First-principles data

* CdHg2C3N6 (space group C2/m): PBEsol+D3(BJ) (remark: doubtful: it includes the strain energy of another functional's geometry) CdCN2–HgCN2 mixing energy (R-3m endmembers as reference) -0.177 meV per atom
* Cd2HgC3N6 (space group C2/m): PBEsol+D3(BJ) (remark: doubtful: it includes the strain energy of another functional's geometry) CdCN2–HgCN2 mixing energy (R-3m endmembers as reference) -0.122 meV per atom